First-principles data

IrPb2LiO6 [R3] was studied in r2SCAN, where its magnetisation μ_0M equals 0.051 T and its Fermi-level spin polarization equals -53 %.

Within r2SCAN, Ga2Co4LaCa2 [C2/m] is found to have a magnetisation μ_0M of 0.32 T and a Fermi-level spin polarization of 9 %.